DFT results

[r2SCAN] Cs2Zn3S4 (Ibam), (001) surface (remark: may be polar): surface formation energy = 1.06 J/m²
[r2SCAN] tetragonal Co1 Nd2 O4 (105) (No. 139): surface formation energy = 1.03 J/m²